HISS predicts that the (11-20) Zr2N2Te surface (P63/mmc, No. 194) (5.5 Å thick film) has an ionization potential (IP) of 6.33 eV.

r²SCAN+SOC gives TiPdGe (titanium palladium germanide) (P31m, No. 157) (remark: doubtful: the average over energy may be far from the value at the Fermi level itself, and can even change the other way) an electronic DOS in a window of about ±0.4 eV centered on the Fermi energy of 0.579 states/eV per atom.

MS-PBEl predicts that YHOS (P21/m, No. 11) has an average volume per atom of 15.9 A^3/atom.

SCAN+rVV10 gives a neutral Se vacancy (site 4 of 4) in TlCr5Se8 (C2/m) (28-atom cell) a M_tot per cell of 32 μB and a largest atomic spin magnetic moment of 3.650 μB.

DFT (PBEsol) predicts that neutral interstitial As (As_i) in ordered In0.125Ga0.875P0.875As0.125 (Cm, No. 8) (32 atoms per supercell) (remark: doubtful: the moment doesn't fit the electron count, so bands are partly filled on this k-mesh) has a calculated width of the largest electronic gap close to EF of 0.767 eV and a calculated energy separation between the highest filled and lowest empty states of 0.000 eV.

r²SCAN+D3(BJ) gives ordered ScSbSe1.5S1.5 (Pm, No. 6) a harmonic mean of the directional hole effective masses of 0.592 mₑ and a mixing energy relative to ScSbSe3 and ScSbS3 in the P21/m structure of 9.827 meV atom⁻¹.

DFT (PBEsol) predicts that the Nb-Ni compound NbNi8 (I4/mmm, No. 139) (remark: without LO-TO splitting) has a top zone-centre optical mode of 286 cm⁻¹.

WC gives TaTiV2Si2 (tantalum titanium vanadium silicide) (P4mm, No. 99) (remark: doubtful: it includes the strain energy of another functional's geometry) a mixing energy relative to TaVSi and TiVSi in the P4/nmm structure of -17.10 meV atom⁻¹.

HSE06 hybrid DFT predicts that Lu substituting for Sn in A15 Mo3Sn (Pm-3n) (1 in 8) has a substitution energy E_sub of 1.57 eV.

DFT (PBEsol) predicts that Pt9Sn2Sb (platinum tin antimonide) (P4/mmm, No. 123) has a lattice constant a of 4.019 Å and a c of 12.02 Å.

DFT-LDA gives CaCu2SiSe3Te (Cm) an electron band mass of 0.14 mₑ.

HSE06 hybrid DFT predicts that the (100) ordered Ga0.7Al0.3 surface (C2/m, No. 12) (22.2 Å thick film) has a calculated energy gap of 0.00 eV.